{"formula": "TiN(100) (clean surface)", "case": "reaction Mo(cht)(CO)3 → Mo(cht)(CO)2* + CO* (and then CO leaves to the gas; Mo(cht)(CO)3 = tricarbonyl(cycloheptatriene)molybdenum) at a full inhibitor layer of ethanol (bound by EtOH → C2H5O* + ½ H2; 6.7 per nm²), supercell area 1.78 nm², p_gas = 10 Pa", "xc": "transition-state theory on rev-vdW-DF2//r2SCAN+rVV10", "remark": "not checked against measurements; a higher saddle may lie on the way; from a constrained structure, not a true saddle; its electronic state is in doubt; with estimated vibrations", "activation energy of the reaction from the adsorbed state, from the local Arrhenius slope at 250 °C [eV]": 2.40, "log10 k_fwd (k_fwd in s⁻¹, adsorbed reactant) at 250 °C": -12.3}
{"formula": "bare Cu(111)", "case": "HfCl4 adsorbed on a full inhibitor layer of 1,2-ethanedithiol (bound by ethanedithiol → C2H5S2* + ½ H2; 6.1 per nm²), 1.48 nm² cell", "xc": "transition-state theory on optB88-vdW//r2SCAN+rVV10", "remark": "not checked against measurements; with estimated vibrations", "Arrhenius activation energy Ea,des for desorption of the intact molecule, T = 250 °C [eV]": 0.76, "log10 of the molecular desorption rate constant in s⁻¹ at 150 °C": 7.8, "log10 of the molecular desorption rate constant in s⁻¹ at 250 °C": 9.6, "log10 of the molecular desorption rate constant in s⁻¹ at 350 °C": 10.7}
{"formula": "OH-terminated amorphous HfO2 (6.7 OH nm⁻²)", "case": "reaction Hf(NMe2)4 → HfC8H24N4(H)* (in which the surface's O-H bond parts, with what it took from the surface in brackets; Hf(NMe2)4 = tetrakis(dimethylamido)hafnium) at a full inhibitor layer of (dimethylamino)dimethyl(3,3,3-trifluoropropyl)silane (bound by SiMe2(C2H4CF3)(NMe2) + H* → SiC5H10F3* + C2H7N; 1.7 per nm²), 1.19 nm² supercell", "xc": "rev-vdW-DF2//r2SCAN+rVV10", "remark": "not checked against measurements; a product has no bond to the surface, and might desorb; one patch of a glass that a learned potential made", "ΔE_rxn (separated reactants → adsorbed products) [eV]": -0.14}
{"formula": "NH2-functionalized α-cristobalite SiO2(101) (4.9 groups nm⁻²)", "case": "reaction N-H* + MoOCl4 → N-MoOCl3* + HCl, supercell area 1.63 nm², p_gas = 10 Pa", "xc": "transition-state theory on r2SCAN+rVV10", "remark": "this method missed its lab check on sticking probabilities; the adsorbed by-product has given its proton to another atom; the slab has a lower form; the surface is metastable, as it has a lower form", "log10 kr (reverse reaction, kr in s⁻¹) at 250 °C": 4.4}
{"formula": "bare ruthenium(0001)", "case": "HfCl4 adsorbed on a full inhibitor layer of p-toluidine (bound by toluidine → C7H8N* + ½ H2; 1.9 per nm²), 1.57 nm² supercell", "xc": "r2SCAN+rVV10", "remark": "not checked against measurements", "E_ads of the molecule (negative = bound) [eV]": -1.13}
{"formula": "bare tungsten(110)", "case": "reaction [C8H17S]* + HfCp(NMe2)3 → NMe2* + [C8H17S]Hf(C5H5)(NMe2)2 (HfCp(NMe2)3 = (cyclopentadienyl)tris(dimethylamido)hafnium) at a full inhibitor layer of 1-octanethiol (bound by OctSH → C8H17S* + ½ H2; 6.1 per nm²), 1.48 nm² supercell", "xc": "optB88-vdW//r2SCAN+rVV10", "remark": "not checked against measurements; an inhibitor lifts off the surface, over an unknown barrier; from a constrained structure, not a true saddle", "ETS − E(separated reactants) [eV]": 10.37, "surface reaction barrier starting from the adsorbed state [eV]": 11.06}
{"formula": "hydroxylated wurtzite ZnO(0001), with 5.6 bridging OH per nm²", "case": "bis(cyclopentadienyl)ruthenium adsorbed, 1.08 nm² cell, gas at 10 Pa", "xc": "transition-state theory on rev-vdW-DF2//r2SCAN+rVV10", "remark": "not checked against measurements; the polar slab has an unscreened field", "log10(equilibrium coverage) of the molecularly adsorbed species at 250 °C, as a fraction of sites and with reactions neglected": -7.4}
{"formula": "bare molybdenum(110)", "case": "MoO2Cl2 adsorbed on a full inhibitor layer of butanethiol (bound by BuSH → C4H9S* + ½ H2; 5.9 per nm²), less one molecule per cell,, supercell area 1.54 nm², p_gas = 10 Pa", "xc": "transition-state theory on rev-vdW-DF2//r2SCAN+rVV10", "remark": "not checked against measurements; it binds more strongly between the inhibitors; the adsorbed precursor is ionized, so this holds only at about one per cell; with estimated vibrations", "log10(equilibrium coverage) of the molecularly adsorbed species at 400 °C, as a fraction of sites and with reactions neglected": -7.8}
{"formula": "amorphous Al2O3 with 7.2 OH per nm², carrying the product of O-H* + RuCpEt(CO)2 → O-RuEt(CO)2* + CpH", "case": "reaction RuEt(CO)2* + H2 → RuH(CO)2* + C2H6, 1.11 nm² supercell", "xc": "HSE06-D3(BJ)//r2SCAN+rVV10", "remark": "not checked against measurements; a higher saddle may lie on the way; one patch of a glass that a learned potential made; the precursor's own reaction is doubtful; the slab has a lower form", "surface reaction barrier starting from the adsorbed state [eV]": 0.50, "ETS − E(separated reactants) [eV]": 0.42}
{"formula": "Si(100)-(2×1) with H-Si-Si-H surface dimers (one H per dimer atom)", "case": "reaction Si-H* + Mo(NtBu)2(NMe2)2 → Si-Mo(NtBu)2(NMe2)* + HNMe2 (Mo(NtBu)2(NMe2)2 = bis(tert-butylimido)bis(dimethylamido)molybdenum), 2.36 nm² supercell", "xc": "rev-vdW-DF2//r2SCAN+rVV10", "remark": "r2SCAN+rVV10 missed its lab check on barriers; a higher saddle may lie on the way", "surface reaction barrier starting from the adsorbed state [eV]": 0.50, "ETS − E(separated reactants) [eV]": -0.13}
{"formula": "amorphous WO3, OH coverage 4.1 nm⁻² (native WOx model)", "case": "reaction Mo(NMe2)4 → Mo(NMe2)3* + NMe2* (Mo(NMe2)4 = tetrakis(dimethylamido)molybdenum), supercell area 1.46 nm², p_gas = 10 Pa", "xc": "transition-state theory on r2SCAN+rVV10", "remark": "this method missed its lab check on sticking probabilities; from a constrained structure, not a true saddle; its electronic state is in doubt; one patch of a glass that a learned potential made; the product can fall back, so it assumes a further step that takes 1 s; with estimated vibrations", "log10 of the site-normalised net rate (s⁻¹) at 150 °C, parallel reactions not considered": 3.5, "log10 of the site-normalised net rate (s⁻¹) at 250 °C, parallel reactions not considered": 3.1, "log10 of the site-normalised net rate (s⁻¹) at 350 °C, parallel reactions not considered": 0.8, "log10 of the site-normalised net rate (s⁻¹) at 450 °C, parallel reactions not considered": -1.5}